First-principles data

Compound & Space group & Case & Method & Result \\
\hline
SnVS$_{4}$ & No. 65 & - & PET-OMat-S (machine-learned potential) & Voigt–Reuss–Hill shear modulus 33.33 GPa; polycrystalline Young's modulus (Hill) 87.45 GPa; ν (Hill average) 0.312; longitudinal sound speed in the polycrystalline material 5.574 km s⁻¹; polycrystalline transverse sound velocity 2.915 km s⁻¹; elastic Debye temperature θ$_{D}$ 351.8 K \\
GaIn$_{3}$O$_{6}$ & No. 146 & (0001) in-plane biaxial strain of +1.5%, no out-of-plane cell relaxation & HSE06@PBE & calculated energy gap 2.70 eV \\